| compound | system | theory | remark | core-electron binding energy shift ΔCEBE of O 1s from the O mean in the defect-free film [eV] |
|---|---|---|---|---|
| amorphous InGaZnO₄ generated with a cooling rate of 270 K/ps | O atom (neighbours Ga at 1.85 Å (which has 4 O), Ga at 1.96 Å (4 O), Zn at 2.00 Å (4 O); 2.29 Å from the defect) at an O vacancy (charge +2; the missing O was bonded to 1 In, 1 Ga and 1 Zn; nearest metals In at 1.9 Å, Zn at 2.0 Å, Ga at 2.5 Å, Ga at 3.1 Å and Ga at 3.3 Å) | HSE06 ΔSCF on r²SCAN geometries | not checked against measurements; a learned potential made the glass; without the cell's charged background, about 0.2 eV higher per unit of positive charge | 0.87 |